Computed values

compound  symmetry  theory  plasma energy ħω_p [eV]  RMS Fermi velocity [×10⁵ m/s]  ρ_0λ product [×10⁻¹⁶ Ω m²]  lowest plasma frequency ω_p [eV]  ħω_p (max) [eV]  best-axis ρλ [×10⁻¹⁶ Ω m²]
Zr4GaC2Bi  P-6m2, no. 187  r²SCAN  4.09  6.35  19.3  1.73  4.86  13.9
Hf6TiIn  P4/mmm  r²SCAN  2.67  2.17  16.3  2.32  2.82  14.5
Al2GaCa5  I4/mcm, no. 140  r²SCAN  2.32  3.22  32.2  2.06  2.77  24.4
Bi2Y4AsSe  P2/m, no. 10  r2SCAN+rVV10  3.49  7.07  28.8  3.35  3.58  27.7
LiSc3I8  R-3m  r2SCAN+rVV10  1.61  3.61  70.4  0.46  1.95  48.3
GaLa5Te4  I4/m, no. 87  r2SCAN+rVV10  3.01  5.20  28.9  2.85  3.30  24.0
Al9Cu11  C2/m, no. 12  r²SCAN  6.30  9.75  12.5  5.45  7.15  9.79
SnRh2La2  C2/c, no. 15  r²SCAN  2.45  2.85  25.0  2.33  2.68  21.1
RhY4  Pm, no. 6  r²SCAN  1.25  1.39  47.9  1.13  1.44  36.8
GaZnPd2Sr  I-4m2, no. 119  r²SCAN  5.41  7.63  13.5  3.92  6.01  11.2
AlZnTa2  Amm2, no. 38  r²SCAN  3.88  4.39  16.3  2.42  5.05  10.4
Al6Ag6Ca  Immm, no. 71  r²SCAN  4.67  8.17  19.3  4.54  4.77  18.9
Hf4AuInC2  P-6m2  r²SCAN  3.93  3.98  14.3  2.28  4.53  10.9
NiNpAsN  P4/nmm, no. 129  r²SCAN  2.60  2.50  20.5  0.56  3.16  14.0
Mo5W6Sc  Immm, no. 71  r²SCAN  5.62  6.12  10.3  5.48  5.79  9.79
Au3PtSr2  Pmm2, no. 25  r²SCAN  4.48  7.69  19.6  3.57  5.03  14.9